When a substitutional iridium impurity at the ruthenium site (Ir_{Ru}) in Ru2Al3 [I4/mmm] is calculated with RPBE on r2SCAN geometries (remark: not checked against measurements), the solution energy of Ir relative to bulk Ir and bulk Ru is -0.66 eV. When one Ar atom in glassy Ga2O3 (most favorable site in one cell, center to nearest glass atom 2.38 Å before insertion, shortest contact after insertion 2.64 Å for Ar–O) is calculated with rev-vdW-DF2 on r2SCAN+rVV10 geometries (remark: not checked against measurements; a learned potential made the glass), the binding energy of the dissolved species in the host (free gas as zero, negative if bound) is 0.94 eV. We ran PBEsol on r2SCAN geometries on Ag on Al's site in OsAl [Pm-3m] (rich limits set by the pure elements or spontaneous vacancies, ignoring other compounds) (remark: not checked against measurements) and found that its dissolution energy of Ag from bulk Ag (Os-rich) is 2.60 eV and its dissolution energy of Ag from bulk Ag (Al-rich) is 3.30 eV. We ran r²SCAN on a substitutional niobium impurity at the titanium site (Nb_{Ti}) in TiSi2 [Cmcm] (chemical potentials bounded by the elemental phases or spontaneous vacancy formation, competing compounds not considered) (remark: not checked against measurements) and found that its dissolution energy of Nb from bulk Nb (Ti-rich) is 0.14 eV and its dissolution energy of Nb from bulk Nb (Si-rich) is -1.27 eV. When Ga on Mo's site in MoC [P-6m2] is calculated with PBEsol on r2SCAN geometries (remark: not checked against measurements), the solution energy of Ga relative to bulk Ga and bulk Mo is 4.21 eV. We ran r²SCAN on sodium in an interstitial position (Na_{i}) in V2N [P-31m] (remark: not checked against measurements) and found that its solution energy of Na relative to bulk Na is 7.21 eV. When Br bound to the Ir vacancy in IrSi [Pnma] (Br coordinated by 6 Si and 1 Ir, vacancy formation energy included, Br referenced to Br2 gas and removed Ir to elemental Ir) is calculated with r2SCAN+rVV10 on rescaled r2SCAN geometries (remark: not checked against measurements), the solution energy E_sol excluding zero-point energy is 4.14 eV and the heat of solution with the ZPE correction calculated in r2SCAN is 4.17 eV. When Cr on V's site in VN [P-6m2] (rich limits set by the pure elements or spontaneous vacancies, ignoring other compounds) is calculated with optB86b-vdW on r2SCAN geometries (remark: not checked against measurements), the dissolution energy of Cr from bulk Cr (V-rich) is 1.01 eV and the dissolution energy of Cr from bulk Cr (N-rich) is -1.72 eV.